First-principles data

Crystal, Symmetry, Theory, Result
AsSe6Zr2, No. 12, r2SCAN+rVV10, reflectance (450 nm) 33 %; reflectance (550 nm) 33 %; reflectance (633 nm) 36 %; reflectance (650 nm) 39 %
BiFMoO4, No. 12, r2SCAN shifted to the HSE06 gap, refractive index at 589 nm (at 5° from a) 2.02; refractive index at 589 nm (nearly perpendicular to the ab plane) 2.03; refractive index at 589 nm (along b) 2.03
Ga4IrZr, No. 63, r2SCAN, mean Bader charge (Zr) 1.56 e; mean Bader charge (Ir) -1.61 e; mean Bader charge (Ga) 0.01 e
Cs3Er2PrTe6, No. 12, r2SCAN+rVV10 shifted to the HSE06 gap, refractive index at long wavelengths 2.47; electronic permittivity 6.11; refractive index at 589 nm 2.77; birefringence at long wavelengths 0.118; birefringence at 589 nm 0.223; onset of direct absorption at 1 per μm 2.73 eV
GeRb4Se6W, No. 1, r2SCAN+rVV10, volume 33.9 Å³/atom
C12H12N6O8, No. 14, r2SCAN+rVV10, nearest neighbours (H–N) 1.03 Å; nearest neighbours (C–H) 1.08 Å; nearest neighbours (C–O) 1.22 Å; nearest neighbours (O–N) 1.29 Å
C6H5NO2S3, P21/c, HSE06, calculated band gap 3.73 eV
Pd2PtSn2, No. 36, r2SCAN, nearest neighbours (Pd–Sn) 2.68 Å; nearest neighbours (Pt–Sn) 2.68 Å